First-principles data

Cu on C's site in 3C-SiC in F-43m (charge +2, 1 unpaired electron, no free-carrier scattering, 1e20 defects/cm³) was studied in r²SCAN + T-matrix and Boltzmann transport (remark: this method missed its lab check on dopants that give free carriers; the defect's scattering is probably a little low; leaves out scattering by the defect's spin or reorientation; may not be converged in the phonon mesh; rough, as its electronic state depends on the k-points), where its phonon thermal conductivity at 300 K with defect-induced force-constant changes but no mass difference equals 162 W/(m·K).